crystal & case & functional & remark & E$_a$ for the wall step through the defect, easier direction [eV] & E$_b$ (wall step through the defect, harder direction) [eV] & overall DW propagation barrier across the defect site (easier direction) [eV] & highest overall energy barrier for domain-wall motion past the defect in the harder direction [eV] \\
\hline
wz-AlN with V_N at the 180° DW on (10-10) & IDB*-type zigzag wall, -2% biaxial c-plane strain, defect charge +1, wall area per defect 92 Å², migration under a flat-wall constraint & HSE06 on r2SCAN+rVV10 geometries & not checked against measurements; uncorrected for its images' field, which can attract the wall & 3.230 & 3.538 & 4.043 & 4.049 \\
Al in place of Hf paired with a vacancy of O at the 180° domain wall on (110) in polar orthorhombic (Pca21) HfO2 & with the tetragonal pattern reversed and the polar layers in register, charge +1, defect at (0, 0, 0) and (0.25, -0.25, 0.25) of the non-polar parent's cell, 3-fold O site, one defect per 73 Å² of wall, wall moving with oxygen crossing the cation plane & LDA on r2SCAN+rVV10 geometries & not checked against measurements; depends on the cell's width; an upper bound; uncorrected for its images' field, which can attract the wall & 0.274 & 0.870 & 0.983 & 0.983 \\